Simulation summary

Q: What does DD-r2SCAN give for Zn$_{\mathrm{Ga}}$-Cd$_{\mathrm{Ga}}$ in zinc-blende gallium monophosphide (lowest formation energy configuration for each q) (remark: not checked against measurements)?
A: The minimum eigenvalue of the elastic dipole tensor P(q = -1), electron chemical potential at the VBM (positive for a defect that expands the host) is -0.2 eV, the intermediate principal value of the elastic dipole tensor (positive = expansive) for charge state -1, Fermi level at the VBM is 6.8 eV and the most positive principal value of the elastic dipole tensor for charge state -1, Fermi level pinned at the VBM (positive for an expansive defect) is 7.3 eV.

Task: estimate the r²SCAN result for S$_{\mathrm{C}}$-P$_{\mathrm{Si}}$ in 4H-carborundum (lowest formation energy configuration for each q) (remark: not checked against measurements).
Answer: minimum eigenvalue of the elastic dipole tensor P(q = +1), electron chemical potential at the VBM (positive for a defect that expands the host) 8.1 eV, intermediate principal value of the elastic dipole tensor (positive = expansive) for charge state +1, Fermi level at the VBM 12.8 eV and most positive principal value of the elastic dipole tensor for charge state +1, Fermi level pinned at the VBM (positive for an expansive defect) 21.6 eV

Task: estimate the HSE06 result for H$_{\mathrm{i}}$-Ga$_{\mathrm{Al}}$ in alpha-aluminum(III) oxide in R$\bar{3}$c, No. 167 (lowest formation energy configuration for each q) (remark: not checked against measurements).
Answer: minimum eigenvalue of the elastic dipole tensor P(q = -1), electron chemical potential at the VBM (positive for a defect that expands the host) -2.3 eV, intermediate principal value of the elastic dipole tensor (positive = expansive) for charge state -1, Fermi level at the VBM 21.0 eV and most positive principal value of the elastic dipole tensor for charge state -1, Fermi level pinned at the VBM (positive for an expansive defect) 21.0 eV

Task: estimate the HSE06 result for C$_{\mathrm{N}}$-Be$_{\mathrm{Al}}$ in wurtzite aluminium nitride (lowest formation energy configuration for each q) (remark: not checked against measurements).
Answer: minimum eigenvalue of the elastic dipole tensor P(q = -1), electron chemical potential at the VBM (positive for a defect that expands the host) -6.1 eV, intermediate principal value of the elastic dipole tensor (positive = expansive) for charge state -1, Fermi level at the VBM 4.9 eV and most positive principal value of the elastic dipole tensor for charge state -1, Fermi level pinned at the VBM (positive for an expansive defect) 4.9 eV

Task: estimate the HSE06 result for C on O's site next to Y on Hf's site in HfO2 in Pca21 (in its lowest form at each charge) (remark: not checked against measurements).
Answer: minimum eigenvalue of the elastic dipole tensor P(q = +1), electron chemical potential at the VBM (positive for a defect that expands the host) 8.1 eV, intermediate principal value of the elastic dipole tensor (positive = expansive) for charge state +1, Fermi level at the VBM 15.2 eV and most positive principal value of the elastic dipole tensor for charge state +1, Fermi level pinned at the VBM (positive for an expansive defect) 23.2 eV

Task: estimate the DD-r2SCAN result for Si$_{\mathrm{Ga}}$-Mg$_{\mathrm{Ga}}$ in monoclinic gallium sesquioxide (lowest formation energy configuration for each q) (remark: not checked against measurements).
Answer: lowest principal elastic dipole moment at charge 0 (positive sign: defect expands the lattice) -4.4 eV, intermediate eigenvalue of the elastic dipole tensor in charge state 0 (positive for lattice expansion) -2.2 eV and largest principal value of the elastic dipole tensor in charge state 0 (positive for lattice expansion) -0.6 eV

Task: estimate the PBEsol result for Au$_{\mathrm{i}}$ in zircon-type hafnium(IV) silicate (ground-state configuration along the migration path) (remark: not checked against measurements).
Answer: minimum eigenvalue of the elastic dipole tensor P(q = +1), electron chemical potential at the VBM (positive for a defect that expands the host) 12.6 eV, intermediate principal value of the elastic dipole tensor (positive = expansive) for charge state +1, Fermi level at the VBM 18.8 eV and most positive principal value of the elastic dipole tensor for charge state +1, Fermi level pinned at the VBM (positive for an expansive defect) 23.2 eV

Task: estimate the HSE06 result for interstitial P in BN in F-43m (in the lowest form on its migration path) (remark: a rival form or path lies close; not checked against measurements).
Answer: minimum eigenvalue of the elastic dipole tensor P(q = +1), electron chemical potential at the VBM (positive for a defect that expands the host) 22.3 eV, intermediate principal value of the elastic dipole tensor (positive = expansive) for charge state +1, Fermi level at the VBM 36.8 eV and most positive principal value of the elastic dipole tensor for charge state +1, Fermi level pinned at the VBM (positive for an expansive defect) 65.1 eV

Q: What does r²SCAN give for Ge$_{\mathrm{C}}$-B$_{\mathrm{C}}$ in cubic carbon in Fd$\bar{3}$m, No. 227 (lowest formation energy configuration for each q)?
A: The lowest principal elastic dipole moment at charge 0 (positive sign: defect expands the lattice) is 27.2 eV, the intermediate eigenvalue of the elastic dipole tensor in charge state 0 (positive for lattice expansion) is 38.6 eV and the largest principal value of the elastic dipole tensor in charge state 0 (positive for lattice expansion) is 38.6 eV.

Q: What does HSE06 give for Mg$_{\mathrm{Si}}$-Hf$_{\mathrm{Si}}$ in quartz (silicon(IV) oxide) in P3$_{2}$21, No. 154 (lowest formation energy configuration for each q) (remark: the pair may not be bound; not checked against measurements)?
A: The minimum eigenvalue of the elastic dipole tensor P(q = -2), electron chemical potential at the VBM (positive for a defect that expands the host) is -0.5 eV, the intermediate principal value of the elastic dipole tensor (positive = expansive) for charge state -2, Fermi level at the VBM is 6.4 eV and the most positive principal value of the elastic dipole tensor for charge state -2, Fermi level pinned at the VBM (positive for an expansive defect) is 16.0 eV.

Task: estimate the DD-r2SCAN result for Si$_{\mathrm{Ga}}$-Li$_{\mathrm{Ga}}$ in wurtzite gallium mononitride (lowest formation energy configuration for each q) (remark: not checked against measurements).
Answer: lowest principal elastic dipole moment at charge 0 (positive sign: defect expands the lattice) -6.2 eV, intermediate eigenvalue of the elastic dipole tensor in charge state 0 (positive for lattice expansion) -3.0 eV and largest principal value of the elastic dipole tensor in charge state 0 (positive for lattice expansion) -2.4 eV

Task: estimate the HSE06 result for O$_{\mathrm{i}}$-Y$_{\mathrm{La}}$ in hexagonal lanthanum sesquioxide in P$\bar{3}$m1, No. 164 (lowest formation energy configuration for each q) (remark: not checked against measurements).
Answer: minimum eigenvalue of the elastic dipole tensor P(q = -2), electron chemical potential at the VBM (positive for a defect that expands the host) 10.9 eV, intermediate principal value of the elastic dipole tensor (positive = expansive) for charge state -2, Fermi level at the VBM 13.0 eV and most positive principal value of the elastic dipole tensor for charge state -2, Fermi level pinned at the VBM (positive for an expansive defect) 17.2 eV

Q: What does DD-r2SCAN give for Au$_{\mathrm{Ge}}$ in tetragonal germanium(IV) oxide (lowest formation energy configuration for each q) (remark: the supercell may bias an open shell's anisotropy; not checked against measurements)?
A: The lowest principal elastic dipole moment at charge 0 (positive sign: defect expands the lattice) is 10.5 eV, the intermediate eigenvalue of the elastic dipole tensor in charge state 0 (positive for lattice expansion) is 16.6 eV and the largest principal value of the elastic dipole tensor in charge state 0 (positive for lattice expansion) is 21.7 eV.

Q: What does r²SCAN give for V$_{\mathrm{Nb}}$-Pd$_{\mathrm{Nb}}$ in cubic columbium in Im$\bar{3}$m, No. 229 (ground-state configuration along the migration path) (remark: the same calculation in PBEsol missed its lab check)?
A: The lowest principal elastic dipole moment (positive sign: defect expands the lattice) is -13.2 eV, the second-largest principal component of the elastic dipole tensor (positive if the defect expands the lattice) is -13.2 eV and the largest eigenvalue of the defect force-dipole tensor (positive when the defect expands the lattice) is -11.2 eV.